Calculated properties

HSE06 on r²SCAN geometries run on a-InGaZnO4 (cooling rate 3 K/ps), O atom (bonded to 1 In, 2 Ga and 1 Zn; 3.70 Å from the defect) at an O vacancy (charge +2; the missing O was bonded to 3 In; nearest metals In at 1.9 Å, In at 2.3 Å, In at 2.3 Å, Ga at 3.0 Å and Ga at 3.5 Å) (remark: such values missed their lab check; a learned potential made the glass) finished: ¹⁷O quadrupolar coupling constant C_Q = -1.73 MHz
r2SCAN meta-GGA run on amorphous In-Ga-Zn oxide (In:Ga:Zn = 2:2:1), O atom (neighbours Ga at 1.81 Å (which has 4 O), Zn at 2.00 Å (5 O), In at 2.16 Å (5 O); 2.41 Å from the defect) at interstitial H (charge -1; as H on metal; nearest metals Zn at 1.6 Å, In at 2.1 Å, Ga at 2.7 Å, In at 2.8 Å and In at 3.3 Å) (remark: such values missed their lab check; a learned potential made the glass; usually not the lowest form at this charge; includes a lasting rearrangement of the glass) finished: ¹⁷O quadrupolar coupling constant C_Q = -4.46 MHz, EFG asymmetry parameter η = 0.25